First-principles data

When ordered Hf0.5Ti0.5N (R-3m) is calculated with DFT (r2SCAN), the ħω_p,a is 7.4 eV and the ωp (E ∥ c) is 6.4 eV.
When HgTb (Pm-3m) is calculated with DFT (r2SCAN), the plasma frequency ωp is 4.6 eV, the Fermi-surface rms of the electron group velocity is 0.53 ×10⁶ m/s, the electron–phonon coupling-weighted log-average phonon energy ħω_log is 6.2 meV, the Allen–Dynes root-mean-square phonon frequency ω2 is 7.9 meV, the λ⟨ω²⟩ is 41 meV² and the median phonon energy weighted by α²F(ω)/ω is 5.7 meV.
We ran DFT (PBEsol) on Zn5Fe4 (I4/mmm) and found that its majority-spin plasma energy is 4.6 eV, its density of states at the Fermi energy in the majority spin channel is 0.21 per eV per atom, its e–ph coupling parameter λ_maj of majority-spin electrons is 0.21, its λtr (majority spin) is 0.22, its Drude plasma energy ħω_p in the minority-spin channel is 2.0 eV and its minority-spin electronic density of states N_↓(EF) is 0.23 per eV per atom.
When Mo2WV2 (R-3m) is calculated with PBEsol+SOC, the ħω_p,a is 6.5 eV and the ωp (E ∥ c) is 5.4 eV.